Calculated properties

crystal & symmetry & theory & result \\
\hline
C20H14I2N4O2 & P-1 & r²SCAN+rVV10 & heat of formation 0.07 eV/atom \\
La$_{5}$Pt$_{2}$ & C2/c & r2SCAN meta-GGA & mass per unit volume 8.13 g/cm³ \\